crystal	case	functional	remark	ΔE_sol (free gas → dissolved state, negative if exothermic) [eV]	zero-point energy correction to the solution energy [eV]
amorphous hydrogenated silicon carbonitride (a-SiCN:H) containing 39 at.% hydrogen (Si36N22C28H54 model)	one Ne atom, min.-energy site, 1 cell, d(center–nearest atom) = 2.33 Å in pristine glass, min. contact d(Ne···H) = 2.34 Å	r2SCAN+rVV10	not checked against measurements; the glass is a bond-switching model	-0.13	0.01